Calculated properties

β-Ga$_2$O$_3$ (010), clean surface, top Ga atom (originally bonded to 3 O) carrying 3 Cl and 2 CH3CN (the surface has 3 H on its O atoms), surface area of 1.37 nm² per cell
functional: r2SCAN+rVV10
remark: a state may be metastable; the surface is metastable, as it has a lower form
Ga Bader charge: 1.87 e
net Bader charge of all ligands: -1.70 e
outward displacement of the Ga atom: 2.26 Å
length of the shortest bond between Ga and a surface atom: 1.88 Å
number of surface atoms still bonded to the Ga atom: 1